Relaxed structures from a DFT study of the reaction Si-O + H2S → Si-SH + H-O of one molecule with one Si-O bond in organosilicate glass (SiCOH) with CH2 as a quarter of its bridges (modelled as Si32C16O48H32)

They can include metastable forms, forms that only their symmetry keeps from distorting, and reference structures, such as a clean host or a free molecule. Many lattices were held, and may come from another functional. Learned potentials proposed many of the starting structures, and made any amorphous part.

A cell of the film with the gas or its products, at a minimum along the reaction's path (16 C, 34 H, 48 O, 1 S and 32 Si atoms), relaxed in r2SCAN+rVV10:
131
Lattice="11.8382 0.1619 0.2626 0.1612 11.999 0.07 0.2624 0.0721 12.0268" pbc="T T T"
O 8.176 4.075 0.437
H 9.785 10.073 0.736
O 4.857 1.479 0.792
S 2.877 6.606 0.76
H 1.314 0.945 0.854
O 8.381 6.624 0.901
O 2.298 9.829 0.981
H 7.375 11.443 1.01
H 4.193 3.888 1.356
Si 8.491 8.127 1.54
Si 5.807 9.644 1.501
Si 8.121 5.187 1.619
H 7.371 2.459 1.695
C 6.628 11.286 1.799
O 6.97 8.582 1.901
Si 5.643 0.897 2.112
H 1.131 4.893 2.062
O 6.673 5.103 2.33
C 4.159 4.075 2.436
H 10.374 4.873 2.432
O 4.5 9.451 2.445
Si 2.896 9.724 2.484
C 6.772 2.261 2.59
H 4.05 5.166 2.56
H 1.631 7.69 2.612
H 0.307 3.475 2.747
H 7.217 11.073 2.709
O 2.374 1.778 2.845
C 1.066 4.241 2.942
C 9.404 4.993 2.935
H 10.485 8.408 2.93
Si 5.895 3.846 3.09
C 9.457 8.081 3.144
Si 2.673 3.352 3.233
O 2.603 11.156 3.178
C 1.891 8.466 3.337
O 4.644 0.622 3.39
H 7.463 1.961 3.382
H 9.246 4.078 3.522
H 0.95 8.978 3.584
Si 3.042 0.535 3.673
H 9.032 8.839 3.818
Si 9.658 6.466 4.066
Si 0.643 5.217 4.438
O 11.222 6.395 4.549
O 3.038 3.377 4.834
O 1.943 6.106 4.826
C 6.092 4.113 4.935
Si 2.426 7.646 4.879
H 7.072 4.614 5.005
H 6.899 0.773 5.073
O 4.037 7.633 5.133
H 5.352 4.866 5.25
O 8.722 6.403 5.417
H 1.541 0.553 5.535
C 2.629 0.685 5.452
H 8.255 1.796 5.571
O 0.326 4.18 5.659
H 8.97 10.714 5.825
C 7.293 1.377 5.901
O 6.493 7.601 6.049
Si 3.127 2.333 6.081
O 1.763 8.45 6.112
H 3.251 11.87 6.083
Si 6.153 2.798 6.25
Si 4.968 7.991 6.397
O 4.648 2.284 6.631
Si 7.884 7.03 6.654
O 4.822 9.559 6.757
C 9.127 11.007 6.875
H 10.017 11.66 6.861
Si 0.949 4.052 7.141
O 2.134 2.95 7.219
O 11.141 9.038 7.217
Si 7.588 0.175 7.277
Si 0.865 8.917 7.348
O 8.667 8.246 7.362
O 6.786 3.439 7.615
O 1.529 5.498 7.602
O 6.315 11.462 7.613
O 4.482 7.177 7.705
Si 9.661 9.464 7.745
O 1.258 10.456 7.699
O 7.573 5.933 7.805
Si 5.063 10.56 8.01
O 3.709 11.407 8.254
O 11.607 3.808 8.431
Si 6.865 4.7 8.591
O 1.16 7.909 8.591
O 8.017 0.887 8.686
Si 2.192 11.175 8.825
O 5.35 5.096 9.043
Si 1.504 6.364 8.976
O 1.472 0.654 9.145
Si 4.537 6.485 9.156
O 9.777 9.639 9.368
O 5.365 9.779 9.381
H 3.866 2.335 9.459
O 3.003 6.262 9.627
O 7.686 4.313 9.921
Si 11.607 4.069 10.041
Si 7.616 0.72 10.24
H 2.84 9.234 10.163
H 11.159 6.444 10.278
O 5.3 7.378 10.27
C 2.167 10.088 10.299
O 6.016 0.718 10.444
C 12.068 5.835 10.392
O 7.569 8.772 10.384
H 1.151 9.684 10.402
Si 1.769 1.592 10.477
C 3.543 2.171 10.497
O 0.837 2.918 10.469
Si 5.961 8.829 10.532
O 10.147 3.692 10.575
Si 8.834 9.75 10.694
O 8.359 11.305 10.864
H 3.573 3.152 10.99
Si 8.613 3.537 10.989
O 8.244 1.957 11.074
H 0.559 5.777 11.172
Si 4.692 1.011 11.344
O 4.117 11.586 11.672
H 2.879 7.587 11.839
Si 2.595 11.004 11.817
H 0.292 0.259 11.907
C 1.362 0.504 11.934
H 3.575 5.77 11.906
H 10.534 8.627 12.033
O 5.613 9.37 12.001
C 9.652 9.241 12.278

A cell of the film after the reaction (16 C, 34 H, 48 O, 1 S and 32 Si atoms), relaxed in r2SCAN+rVV10:
131
Lattice="11.8382 0.1619 0.2626 0.1612 11.999 0.07 0.2624 0.0721 12.0268" pbc="T T T"
O 8.148 4.157 0.237
H 9.956 10.048 0.507
O 8.364 6.683 0.757
O 4.942 1.418 0.886
H 1.173 0.975 0.964
O 2.275 9.855 1.179
H 4.118 3.893 1.347
H 7.583 11.551 1.27
Si 8.633 8.167 1.397
Si 8.099 5.238 1.457
Si 6.008 9.762 1.634
H 7.359 2.54 1.69
O 7.186 8.682 1.959
C 6.805 11.381 2.028
Si 5.729 0.954 2.24
H 10.372 4.873 2.246
H 1.088 4.988 2.234
O 6.659 5.169 2.193
C 4.12 4.138 2.417
H 10.829 8.031 2.385
H 3.974 5.231 2.47
O 4.651 9.505 2.495
C 6.8 2.388 2.619
Si 3.037 9.731 2.615
H 0.291 3.537 2.844
C 9.408 5.023 2.755
H 2.458 7.454 2.752
C 9.818 8.032 2.823
O 2.42 1.802 2.936
Si 5.883 3.964 3.042
H 7.345 11.179 2.968
C 1.057 4.286 3.079
Si 2.676 3.397 3.295
H 1.159 8.467 3.331
H 7.528 2.175 3.407
H 9.235 4.12 3.356
C 2.244 8.296 3.43
O 2.736 11.14 3.359
O 4.713 0.699 3.51
H 9.758 8.924 3.462
Si 3.11 0.578 3.789
Si 9.7 6.506 3.863
Si 0.581 5.2 4.613
O 11.111 6.291 4.65
O 3.037 3.474 4.892
C 6.07 4.278 4.878
H 7.059 4.766 4.936
O 8.554 6.715 5.008
H 6.913 1.084 5.09
O 1.785 6.155 5.104
Si 2.46 7.618 5.122
H 5.354 5.061 5.168
O 4.01 7.384 5.542
H 1.571 0.649 5.613
C 2.66 0.784 5.554
H 8.721 10.869 5.723
H 8.27 1.983 5.778
O 0.28 4.187 5.854
C 7.258 1.606 5.994
Si 3.135 2.45 6.155
O 1.753 8.549 6.25
H 3.269 11.998 6.236
Si 6.119 3.04 6.275
Si 8.039 6.985 6.511
O 6.433 7.152 6.452
O 4.66 2.441 6.674
H 9.823 11.799 6.715
Si 4.966 7.72 6.792
C 8.943 11.136 6.769
O 4.949 9.323 6.989
O 11.047 9.259 6.991
O 8.622 8.337 7.157
Si 7.419 0.278 7.269
O 2.18 3.049 7.326
Si 0.881 4.003 7.344
O 8.452 5.706 7.443
Si 0.686 8.993 7.368
O 6.144 11.532 7.53
O 6.612 3.821 7.622
Si 9.556 9.591 7.565
O 1.094 10.475 7.889
O 1.316 5.428 8.035
Si 5.036 10.513 8.083
O 4.431 7.017 8.158
O 3.607 11.245 8.256
O 11.541 3.496 8.505
Si 7.5 4.853 8.457
O 0.641 7.902 8.587
O 7.834 0.906 8.722
Si 2.128 11.161 8.948
O 6.606 5.944 9.226
Si 0.731 6.403 9.211
O 9.686 9.717 9.188
O 1.52 0.685 9.256
H 10.25 5.749 9.483
Si 5.093 6.384 9.51
O 5.415 9.908 9.521
O 8.33 4.06 9.582
H 3.89 2.453 9.705
O 4.308 5.08 10.019
Si 11.443 3.805 10.106
C 11.112 5.652 10.16
Si 7.456 0.652 10.269
H 3.386 5.182 10.318
O 7.574 8.735 10.344
H 2.899 9.32 10.312
C 2.131 10.093 10.442
O 5.869 0.551 10.483
O 0.966 3.061 10.506
H 1.162 9.586 10.515
Si 1.779 1.634 10.595
O 5.166 7.563 10.635
Si 8.831 9.751 10.573
C 3.542 2.17 10.707
Si 6.002 8.953 10.669
H 2.727 7.466 10.773
O 8.311 11.276 10.841
O 10.274 2.983 10.858
Si 8.7 3.324 10.97
H 10.799 6.035 11.138
S 1.809 6.536 11.075
O 7.953 1.907 11.161
H 3.56 3.09 11.302
Si 4.654 0.952 11.483
H 10.581 8.573 11.793
O 4.021 11.58 11.876
C 1.267 0.537 12.033
Si 2.501 11.01 11.985
C 9.749 9.236 12.081
O 5.864 9.634 12.106
H 12.033 0.474 12.21

A cell of the film with the gas or its products, at a minimum along the reaction's path (16 C, 34 H, 48 O, 1 S and 32 Si atoms), relaxed in r2SCAN+rVV10:
131
Lattice="12.08 0.0068 0.0927 0.0092 11.5785 -0.2185 0.0942 -0.2168 11.8765" pbc="T T T"
O 8.788 7.126 -0.023
O 8.557 0.62 0.143
H 4.606 9.351 0.116
S 5.809 8.759 0.194
O 2.413 2.038 0.308
H 10.348 3.993 0.298
H 1.363 9.458 0.319
C 6.66 5.311 0.421
Si 8.503 5.616 0.606
H 3.884 6.648 0.705
O 11.198 7.975 0.661
Si 1.54 3.265 0.921
Si 3.269 0.817 0.955
O 4.737 1.321 1.349
C 1.471 9.278 1.386
Si 11.413 1.455 1.594
H 2.489 8.907 1.558
Si 8.292 1.018 1.709
O 7.154 2.197 1.68
Si 0.264 7.929 1.747
O 0.348 2.678 1.84
C 4.024 6.422 1.773
O 1.087 6.504 1.766
O 2.438 4.19 1.851
Si 5.561 5.35 1.936
H 6.957 10.608 1.877
O 11.981 0.037 2.147
O 2.535 0.257 2.287
Si 5.664 2.253 2.339
O 5.179 3.796 2.302
Si 2.416 5.725 2.344
H 4.257 7.376 2.266
Si 1.265 10.85 2.305
C 9.816 1.795 2.405
H 9.646 2.878 2.395
C 9.121 5.785 2.374
H 9.671 6.734 2.366
C 7.674 11.17 2.498
H 9.869 5.019 2.621
H 8.498 10.473 2.71
O 6.383 5.983 3.212
H 10.679 8.864 3.404
H 9.927 1.511 3.461
C 11.577 8.239 3.513
Si 7.908 5.844 3.772
O 1.139 10.544 3.9
C 5.692 1.55 4.046
O 2.268 5.602 3.961
H 11.268 7.296 3.981
H 4.878 10.144 4.075
Si 6.794 0.047 4.304
H 4.672 1.316 4.378
O 2.101 8.171 4.506
Si 0.728 9.093 4.532
O 8.065 4.401 4.559
H 7.973 8.175 4.62
H 6.295 9.248 4.572
H 6.048 2.352 4.708
C 5.768 10.198 4.726
C 8.202 7.188 5.037
Si 2.208 6.673 5.145
H 9.289 7.199 5.232
O 7.997 0.356 5.413
Si 8.353 4.126 6.126
O 0.884 6.468 6.067
O 3.515 6.51 6.058
H 0.569 1.871 6.169
C 0.168 9.239 6.285
H 0.817 3.607 6.382
O 9.963 4.024 6.384
H 11.235 9.665 6.421
Si 5.103 10.226 6.44
O 7.687 2.712 6.555
Si 8.378 1.247 6.698
Si 7.477 6.895 6.734
O 4.072 8.995 6.714
H 0.84 9.933 6.808
O 4.287 0.044 6.905
O 9.983 1.464 6.871
C 0.44 2.701 6.875
O 5.884 7.134 6.863
O 7.691 5.296 7.003
Si 4.339 7.439 7.086
Si 0.258 7.575 7.101
Si 10.715 2.881 7.288
O 10.886 7.009 7.572
H 8.532 8.897 7.648
O 6.235 10.142 7.636
O 7.879 0.574 8.063
C 8.287 7.909 8.054
O 2.911 1.834 8.176
Si 3.875 0.565 8.397
Si 1.423 2.431 8.414
O 1.237 7.688 8.385
O 3.823 7.139 8.599
Si 9.762 7.097 8.741
Si 6.807 11.276 8.668
H 7.546 8.065 8.848
O 10.385 3.213 8.867
O 3.029 10.941 8.88
H 10.62 10.371 8.967
H 9.962 0.423 9.133
O 1.692 3.892 9.072
H 5.792 1.863 9.246
O 9.309 5.61 9.206
C 5.417 0.841 9.399
O 0.603 1.433 9.406
Si 2.448 7.429 9.415
C 10.396 11.247 9.589
Si 10.233 4.476 9.901
O 7.641 10.551 9.874
O 11.681 5.228 10.042
O 10.468 7.88 9.991
Si 1.132 4.831 10.254
O 2.649 8.765 10.317
Si 2.508 10.38 10.292
O 2.061 6.164 10.364
Si 11.936 0.392 10.491
H 5.19 0.745 10.466
O 0.957 10.79 10.526
Si 9.023 10.801 10.756
H 6.46 9.431 11.229
H 8.937 3.157 11.512
Si 10.03 8.002 11.549
O 3.432 10.999 11.49
O 1.092 3.964 11.602
C 9.571 4.053 11.566
H 6.402 5.836 11.569
O 9.386 9.494 11.677
O 11.511 1.174 11.846
H 6.618 4.109 11.833

A cell of the film with the gas or its products, at a minimum along the reaction's path (16 C, 34 H, 48 O, 1 S and 32 Si atoms), relaxed in r2SCAN+rVV10:
131
Lattice="12.08 0.0068 0.0927 0.0092 11.5785 -0.2185 0.0942 -0.2168 11.8765" pbc="T T T"
O 8.774 7.139 -0.016
O 8.538 0.617 0.143
S 5.54 9.011 0.182
O 2.395 2.031 0.316
H 10.321 3.98 0.294
H 6.745 8.422 0.295
H 1.266 9.525 0.317
C 6.644 5.355 0.415
Si 8.494 5.62 0.604
H 3.871 6.665 0.71
O 11.186 7.976 0.664
Si 1.527 3.264 0.921
Si 3.267 0.815 0.952
O 4.734 1.338 1.329
H 2.486 8.936 1.443
C 1.453 9.299 1.365
Si 11.41 1.452 1.61
Si 8.282 1.018 1.709
O 7.152 2.206 1.682
Si 0.263 7.942 1.743
O 0.333 2.688 1.846
O 2.431 4.198 1.839
C 4.014 6.433 1.777
O 1.082 6.515 1.762
Si 5.548 5.364 1.936
H 6.918 10.63 1.873
O 11.991 0.048 2.18
O 2.551 0.257 2.295
Si 5.657 2.262 2.329
O 5.18 3.807 2.292
Si 2.407 5.73 2.341
H 4.24 7.388 2.269
Si 1.279 10.854 2.318
C 9.807 1.785 2.413
H 9.637 2.868 2.411
C 9.113 5.784 2.372
H 9.677 6.725 2.363
C 7.649 11.173 2.494
H 9.85 5.008 2.619
H 8.464 10.464 2.703
O 6.378 6.001 3.206
H 10.688 8.889 3.404
H 9.912 1.494 3.469
C 11.58 8.255 3.511
Si 7.9 5.853 3.771
O 1.165 10.542 3.913
C 5.671 1.556 4.037
O 2.261 5.595 3.957
H 11.261 7.313 3.977
H 4.845 10.162 4.068
Si 6.769 0.052 4.3
H 4.647 1.321 4.358
O 2.103 8.162 4.508
Si 0.737 9.092 4.536
H 6.259 9.251 4.542
O 8.05 4.409 4.556
H 7.955 8.184 4.625
H 6.02 2.357 4.704
C 5.739 10.202 4.713
C 8.191 7.197 5.037
Si 2.201 6.663 5.144
H 9.277 7.213 5.233
O 7.973 0.359 5.408
Si 8.344 4.129 6.121
O 0.873 6.459 6.061
O 3.505 6.496 6.064
H 0.557 1.864 6.17
C 0.172 9.233 6.288
H 0.805 3.601 6.386
O 9.954 4.021 6.374
H 11.242 9.666 6.424
Si 5.086 10.219 6.432
O 7.674 2.716 6.548
Si 8.36 1.249 6.691
Si 7.467 6.898 6.736
O 4.062 8.983 6.712
H 0.849 9.92 6.817
O 4.265 0.033 6.901
O 9.966 1.463 6.862
C 0.426 2.694 6.877
O 5.874 7.125 6.87
O 7.69 5.3 7.003
Si 4.327 7.429 7.09
Si 0.251 7.566 7.098
Si 10.7 2.878 7.282
O 10.873 7.007 7.566
H 8.525 8.902 7.645
O 6.227 10.142 7.621
O 7.864 0.578 8.058
C 8.279 7.915 8.054
O 2.891 1.82 8.178
Si 3.856 0.55 8.395
Si 1.406 2.424 8.417
O 1.225 7.665 8.384
O 3.811 7.132 8.603
Si 9.754 7.099 8.738
Si 6.794 11.273 8.658
H 7.538 8.076 8.848
O 10.364 3.214 8.859
O 3.019 10.924 8.88
H 10.609 10.376 8.965
H 9.955 0.429 9.137
O 1.68 3.887 9.07
H 5.772 1.855 9.234
O 9.296 5.615 9.207
C 5.401 0.833 9.391
O 0.585 1.437 9.419
Si 2.435 7.42 9.419
C 10.384 11.25 9.592
Si 10.219 4.475 9.896
O 7.628 10.554 9.868
O 11.668 5.222 10.04
O 10.463 7.876 9.99
Si 1.12 4.823 10.253
O 2.623 8.755 10.317
Si 2.502 10.368 10.299
O 2.05 6.153 10.368
Si 11.926 0.387 10.5
H 5.175 0.741 10.46
O 0.949 10.787 10.526
Si 9.006 10.802 10.752
H 6.161 9.811 11.356
H 8.903 3.167 11.502
Si 10.027 8.007 11.547
O 3.427 11.002 11.485
O 1.072 3.955 11.599
C 9.549 4.054 11.56
H 6.394 5.901 11.58
O 9.374 9.494 11.672
H 6.578 4.171 11.795
O 11.501 1.157 11.863

A cell of the film with the gas or its products, at a minimum along the reaction's path (16 C, 34 H, 48 O, 1 S and 32 Si atoms), relaxed in r2SCAN+rVV10:
131
Lattice="12.08 0.0068 0.0927 0.0092 11.5785 -0.2185 0.0942 -0.2168 11.8765" pbc="T T T"
H 6.769 6.881 0.193
O 10.388 9.669 0.226
O 2.399 2.028 0.326
O 8.697 0.192 0.36
H 10.423 3.921 0.427
O 12.024 7.674 0.382
C 6.936 5.824 0.454
O 9.478 7.119 0.47
H 2.353 9.192 0.538
H 3.824 6.347 0.619
Si 8.765 5.687 0.847
Si 3.347 0.836 0.882
Si 1.58 3.249 1.008
O 4.862 1.367 1.088
C 2.002 9.145 1.567
Si 11.541 1.311 1.657
O 7.361 1.982 1.662
C 4.12 6.282 1.678
Si 0.706 7.831 1.722
O 0.273 11.528 1.749
Si 5.747 5.422 1.826
Si 8.426 0.75 1.862
O 0.343 2.65 1.863
O 5.538 3.804 1.963
O 2.567 4 2.016
O 1.317 6.351 2.023
H 4.296 7.313 2.011
H 6.963 10.454 2.004
Si 5.819 2.222 2.135
H 2.865 8.834 2.174
O 2.833 0.243 2.309
Si 1.592 10.778 2.319
Si 2.644 5.545 2.487
C 9.984 1.403 2.629
H 9.195 4.28 2.746
C 9.087 5.37 2.665
C 7.634 11.019 2.672
H 9.824 2.453 2.899
H 10.075 5.774 2.92
H 10.987 9.072 2.997
H 8.381 10.299 3.034
O 6.372 6.041 3.216
C 11.731 8.313 3.279
H 10.16 0.875 3.577
H 11.196 7.448 3.689
H 4.623 10.247 3.723
C 5.614 1.593 3.866
Si 7.8 5.751 3.946
O 1.366 10.463 3.911
H 4.551 1.443 4.097
O 2.584 5.437 4.106
Si 6.581 0.039 4.311
H 5.94 9.253 4.355
H 5.963 2.405 4.519
O 2.133 8.004 4.526
Si 0.818 9.013 4.465
C 5.41 10.206 4.492
O 7.585 4.349 4.796
H 7.968 8.085 4.768
Si 2.263 6.535 5.226
C 8.172 7.092 5.191
H 9.257 7.062 5.384
O 7.628 0.36 5.57
O 0.853 6.33 6.03
H 0.277 2.515 6.109
Si 4.648 10.238 6.148
C 0.097 9.106 6.169
H 11.138 9.463 6.208
O 3.491 6.412 6.26
Si 7.889 4.114 6.363
O 3.664 -0.052 6.524
O 9.499 4.086 6.575
O 3.783 8.955 6.638
O 7.301 2.668 6.809
H 0.207 4.143 6.779
H 0.665 9.844 6.752
Si 8.067 1.222 6.861
Si 7.382 6.923 6.881
O 5.844 7.437 6.895
O 9.664 1.507 6.963
Si 0.221 7.467 7.044
C 12.081 3.094 7.095
O 7.274 5.32 7.236
Si 4.272 7.498 7.154
O 5.843 10.417 7.252
Si 10.308 2.954 7.427
O 10.871 6.915 7.636
O 2.261 1.717 7.694
H 8.448 8.901 7.833
Si 3.37 0.612 7.981
H 5.244 2.159 7.998
C 8.284 7.875 8.19
O 7.65 0.481 8.251
O 1.256 7.64 8.276
Si 1.064 2.53 8.385
Si 6.152 -0.047 8.608
C 4.929 1.326 8.637
O 3.85 7.251 8.701
O 2.853 11.025 8.775
Si 9.799 7.087 8.862
O 10.003 3.173 9.023
H 7.577 7.941 9.026
H 10.545 10.37 8.957
O 1.743 3.771 9.199
O 0.293 1.539 9.419
O 9.278 5.65 9.415
Si 2.392 7.458 9.402
H 9.583 0.253 9.498
H 4.791 1.709 9.655
C 10.292 11.114 9.721
O 11.675 5.022 10.047
Si 10.145 4.433 10.054
O 10.64 7.809 10.063
S 5.848 10.393 10.139
Si 2.406 10.447 10.215
Si 1.151 4.785 10.315
O 2.02 6.162 10.31
O 2.506 8.828 10.26
Si 11.792 0.406 10.511
H 7.496 9.467 10.504
O 0.876 10.864 10.473
O 8.351 9.178 10.884
H 6.051 -0.199 11.249
Si 9.453 10.334 11.176
H 6.796 5.03 11.426
O 3.335 11.042 11.413
Si 10.669 7.882 11.69
H 8.907 3.215 11.783
C 9.623 4.048 11.765
O 1.204 4.071 11.754
O 11.43 1.123 11.923

A cell of the film after the reaction (16 C, 34 H, 48 O, 1 S and 32 Si atoms), relaxed in r2SCAN+rVV10:
131
Lattice="12.08 0.0068 0.0927 0.0092 11.5785 -0.2185 0.0942 -0.2168 11.8765" pbc="T T T"
O 11.398 1.266 0.127
O 9.06 7.092 0.204
O 10.206 9.571 0.216
H 1.21 9.469 0.323
O 8.753 0.239 0.394
O 2.314 1.928 0.356
H 10.526 3.99 0.403
C 6.834 5.413 0.437
O 11.614 7.401 0.584
H 3.868 6.333 0.661
Si 8.671 5.583 0.755
Si 3.269 0.762 0.97
Si 1.545 3.197 1.017
O 4.707 1.374 1.323
H 2.59 8.925 1.258
C 1.532 9.204 1.333
Si 11.456 1.359 1.747
O 7.223 1.915 1.681
C 4.129 6.253 1.728
Si 0.495 7.729 1.773
Si 8.374 0.765 1.889
O 0.316 2.662 1.926
Si 5.716 5.323 1.917
O 2.561 3.984 1.967
O 1.326 6.352 1.997
H 6.994 10.405 1.982
H 4.309 7.273 2.088
O 0.036 -0.018 2.217
O 2.657 0.148 2.342
Si 5.739 2.158 2.32
O 5.459 3.75 2.294
Si 1.392 10.732 2.36
Si 2.628 5.518 2.478
C 9.858 1.598 2.616
C 9.187 5.623 2.561
H 9.861 6.486 2.609
H 9.63 2.67 2.651
C 7.659 10.957 2.665
H 9.807 4.757 2.823
H 8.445 10.251 2.97
O 6.436 6.084 3.186
H 10.868 8.833 3.285
C 11.699 8.133 3.458
H 10.012 1.279 3.656
Si 7.89 5.811 3.868
H 11.291 7.23 3.93
H 4.763 9.993 3.935
O 1.335 10.349 3.94
C 5.635 1.437 4.022
O 2.552 5.376 4.097
Si 6.669 11.478 4.155
H 4.582 1.234 4.26
Si 0.847 8.911 4.535
O 7.778 4.36 4.644
O 2.192 7.946 4.557
H 6.124 9.113 4.617
H 5.964 2.223 4.715
C 5.565 10.055 4.69
H 8.036 8.116 4.773
Si 2.302 6.468 5.24
C 8.223 7.108 5.167
H 9.305 7.072 5.38
O 7.795 0.228 5.549
H 0.432 2.63 6.136
O 0.903 6.279 6.064
Si 8.037 4.086 6.211
C 0.179 9.052 6.25
O 3.544 6.328 6.253
H 11.232 9.444 6.307
Si 4.733 10.152 6.322
O 3.67 11.385 6.327
O 9.635 4.061 6.485
O 7.449 2.625 6.586
Si 8.213 1.194 6.766
Si 7.435 6.865 6.847
O 3.857 8.865 6.782
H 0.789 9.772 6.812
O 9.808 1.478 6.88
H 0.266 4.204 6.909
O 5.884 7.322 6.923
C 0.098 3.13 7.052
O 7.379 5.244 7.116
Si 0.272 7.405 7.09
Si 4.318 7.373 7.203
H 5.178 2.087 7.319
Si 10.402 2.934 7.38
O 5.819 10.446 7.53
O 10.911 6.855 7.639
O 2.178 1.554 7.726
H 8.508 8.835 7.782
Si 3.428 0.6 7.949
O 7.744 0.567 8.187
C 4.978 1.53 8.241
C 8.316 7.821 8.158
O 1.294 7.543 8.333
Si 1.109 2.508 8.442
Si 6.208 0.21 8.591
O 3.881 7.072 8.74
Si 9.811 7.025 8.835
O 3.148 11.075 8.904
O 10.003 3.118 8.961
H 7.619 7.933 8.996
H 10.622 10.344 9.015
H 4.925 2.24 9.072
O 1.867 3.726 9.235
O 9.308 5.578 9.372
Si 2.443 7.385 9.444
H 9.691 0.253 9.487
O 0.292 1.609 9.522
C 10.368 11.11 9.757
Si 10.187 4.367 9.999
O 11.728 4.936 9.953
O 10.598 7.768 10.062
O 2.602 8.798 10.222
Si 2.53 10.422 10.246
Si 1.185 4.729 10.322
O 2.017 6.132 10.399
O 0.99 10.875 10.411
H 7.339 9.85 10.503
Si 11.862 0.401 10.564
S 6.066 -0.083 10.68
O 8.185 9.397 10.693
H 7.148 0.684 10.911
Si 9.408 10.366 11.153
O 3.392 10.936 11.523
O 1.148 3.995 11.75
C 9.697 3.999 11.73
H 6.738 4.332 11.665
H 6.659 6.088 11.729
Si 10.426 7.782 11.682
H 9.074 3.095 11.773

A cell of the film with the gas or its products, at a minimum along the reaction's path (16 C, 34 H, 48 O, 1 S and 32 Si atoms), relaxed in r2SCAN+rVV10:
131
Lattice="12.08 0.0068 0.0927 0.0092 11.5785 -0.2185 0.0942 -0.2168 11.8765" pbc="T T T"
O 8.75 7.122 -0.05
O 8.523 0.609 0.138
H 4.593 9.379 0.105
S 5.785 8.767 0.192
O 2.377 2.03 0.31
H 10.308 3.983 0.285
H 1.273 9.481 0.313
C 6.624 5.307 0.401
Si 8.466 5.614 0.585
H 3.849 6.641 0.685
O 11.157 7.957 0.656
Si 1.503 3.259 0.918
Si 3.226 0.807 0.959
O 4.697 1.302 1.354
C 1.414 9.283 1.373
H 2.44 8.918 1.508
Si 11.373 1.456 1.595
Si 8.256 1.015 1.701
O 7.112 2.189 1.662
Si 0.225 7.922 1.74
O 0.311 2.676 1.84
O 2.401 4.188 1.845
C 3.992 6.418 1.754
O 1.057 6.504 1.757
Si 5.525 5.341 1.915
H 6.93 10.602 1.886
O 11.932 0.038 2.156
H 4.228 7.373 2.242
O 2.488 0.253 2.29
Si 5.626 2.248 2.328
O 5.136 3.788 2.275
Si 2.386 5.725 2.333
H 9.619 6.755 2.337
Si 1.217 10.847 2.307
C 9.773 1.805 2.395
H 9.601 2.887 2.375
C 9.085 5.798 2.351
C 7.643 11.173 2.502
H 9.844 5.045 2.601
H 8.471 10.482 2.72
O 6.347 5.966 3.195
H 10.642 8.846 3.408
H 9.88 1.53 3.454
C 11.544 8.225 3.511
Si 7.875 5.847 3.752
O 1.096 10.536 3.9
C 5.668 1.565 4.043
O 2.249 5.606 3.95
H 11.24 7.278 3.978
H 4.824 10.172 4.072
Si 6.758 0.054 4.305
H 4.65 1.347 4.394
O 8.054 4.407 4.539
O 2.074 8.173 4.503
Si 0.693 9.083 4.529
H 6.237 9.256 4.545
H 7.903 8.182 4.588
H 6.043 2.372 4.688
C 5.72 10.209 4.714
C 8.154 7.202 5.009
Si 2.189 6.674 5.137
H 9.242 7.235 5.194
O 7.953 0.352 5.426
O 3.501 6.511 6.045
Si 8.346 4.131 6.104
O 0.871 6.461 6.065
H 0.548 1.844 6.173
C 0.134 9.226 6.283
H 0.8 3.582 6.374
O 9.955 4.013 6.361
H 11.2 9.649 6.421
Si 5.075 10.227 6.436
O 7.669 2.723 6.538
Si 8.343 1.254 6.7
Si 7.456 6.903 6.717
O 4.055 8.99 6.719
H 0.806 9.922 6.804
O 4.253 0.039 6.915
O 9.951 1.457 6.869
C 0.419 2.681 6.873
O 5.862 7.12 6.878
O 7.697 5.309 6.979
Si 4.317 7.433 7.087
Si 0.233 7.562 7.096
Si 10.693 2.872 7.277
O 10.863 6.986 7.562
H 8.534 8.902 7.621
O 6.223 10.149 7.616
C 8.275 7.919 8.03
O 7.836 0.604 8.075
O 2.887 1.829 8.195
Si 3.841 0.551 8.41
Si 1.395 2.423 8.417
O 1.204 7.68 8.386
O 3.788 7.129 8.595
Si 9.737 7.092 8.727
Si 6.78 11.274 8.665
H 7.533 8.089 8.82
O 10.359 3.214 8.853
O 2.987 10.927 8.883
H 10.589 10.377 8.954
H 9.928 0.429 9.133
O 1.655 3.89 9.065
O 9.276 5.609 9.197
H 5.744 1.837 9.316
C 5.378 0.808 9.424
O 0.575 1.429 9.413
Si 2.415 7.419 9.414
C 10.364 11.249 9.583
Si 10.2 4.473 9.889
O 7.619 10.539 9.863
O 11.647 5.226 10.041
O 10.443 7.876 9.977
Si 1.097 4.824 10.251
O 2.615 8.752 10.32
Si 2.467 10.366 10.296
O 2.029 6.154 10.364
Si 11.902 0.388 10.491
H 5.146 0.668 10.486
O 0.916 10.778 10.526
Si 8.995 10.794 10.749
H 6.456 9.436 11.237
H 8.896 3.153 11.495
Si 9.999 7.993 11.534
O 3.387 10.985 11.496
O 1.055 3.954 11.596
C 9.533 4.047 11.552
H 6.365 5.834 11.551
O 9.362 9.487 11.667
O 11.475 1.168 11.847
H 6.581 4.107 11.809
